Computed values

6-cation-layer free-standing (10-10) slab of hexagonal wurtzite GaN (P63mc), double-sided adsorption, 5 H2O per side per (2×1) cell of 33 Å² by one-shot HSE06 on r²SCAN+rVV10 orbitals and geometries (remark: not checked against measurements) -> energy relative to bulk wurtzite (P63mc) and isolated H2O at 0 K -216.2 meV per cation
10-cation-layer free-standing (11-20) slab of hexagonal wurtzite AlN (P63mc), adsorbate density 1 H2O/27 Å² on each face by PBEsol on r²SCAN+rVV10 geometries (remark: not checked against measurements) -> energy relative to bulk wurtzite (P63mc) and isolated H2O at 0 K 136.7 meV per cation